| crystal | space group | method | remark | formation energy referenced to the I4mm phases of BaSrIrO4 and BaSrRhO4 [meV per atom] |
|---|---|---|---|---|
| Ba2Sr2IrRhO8 | Amm2 | MACE-MPA-0 (machine-learned potential) | doubtful: the cell and its end members may not have kept one structure | -11.04 |